First-principles data

Formula & Space group & Theory & Remark & E$_{form}$ [eV/atom] & experiment \\
\hline
A-type Y$_2$O$_3$ & P$\bar{3}$m1 & r2SCAN+D3(BJ) & - & -3.9 & Y2O3 (Ia-3): formation enthalpy = -1900 kJ/mol (298 K) \\
monoclinic HfSiGeO$_6$ & P2 & TPSS & doubtful: it includes the strain energy of another functional's geometry & -2.6 & - \\